| crystal | symmetry | system | functional | remark | ΔEf [eV per atom] |
|---|---|---|---|---|---|
| K4 O6 S1 Se1 | P3m1, trigonal | - | DFT (LDA) | doubtful: it includes the strain energy of another functional's geometry | -1.88 |
| Hf1 Sn2 Te8 Zr1 | I-4m2, tetragonal | - | r2SCAN+SOC | - | -0.37 |
| CsCl-type AuMg | - | - | r2SCAN+rVV10 | - | -0.58 |
| Al3 Ru6 Ta1 Zr2 | Cmmm, orthorhombic | - | mBEEF | doubtful: it includes the strain energy of another functional's geometry | -0.80 |
| C1 Ta1 Ti3 | Pm-3m, cubic | - | N12 | - | -0.23 |
| Al1 Cu6 Zr1 | P4/mmm, tetragonal | - | WC | doubtful: it includes the strain energy of another functional's geometry | -0.07 |
| Ca1 Ga2 Pt4 Sr3 | C2, monoclinic | - | BEEF-vdW | - | -0.86 |
| CaSnS2 | P4/nmm | started as Pmn21 | vdW-DF3-opt2 | - | -1.44 |
| Ba1 La1 Na1 O6 W1 | F-43m, cubic | - | WC | doubtful: it includes the strain energy of another functional's geometry | -2.72 |
| C1 N2 Zr3 | P-3m1, trigonal | - | PET-OMAD-S (machine-learned potential) | - | -1.67 |
| Au1 Ba1 Cd2 Zn1 | I4mm, tetragonal | - | DFT (r2SCAN) | - | -0.42 |
| Ge3Si | R3m | - | DFT-PBEsol | - | 0.01 |
| Br1 I1 S2 Sc2 | Pmm2, orthorhombic | - | HSE06+D3(BJ) | - | -2.19 |
| HgI2Br | P1 | - | PET-MAD-S 1.6+D3(BJ) (machine-learned potential) | - | -0.57 |
| Ag1 Au1 Cs2 K1 P2 Rb1 | P1, triclinic | - | DFT (r2SCAN) | - | -0.50 |
| Mg2 Pb2 S1 Se3 | P3m1, trigonal | - | PET-OMAD-S (machine-learned potential) | - | -0.74 |